Computed values

W4Mo (I4/m, no. 87), Pb incorporated on the Mo sublattice, 1 out of 5 | DFT-LDA | density of states within about 0.4 eV of the Fermi energy: 0.516 states/eV per atom
Ba4Rh2Ag (I-42d, no. 122), Cu incorporated on the Ag sublattice, 1 out of 4 | r²SCAN+SOC | density of states within about 0.4 eV of the Fermi energy: 0.487 states/eV per atom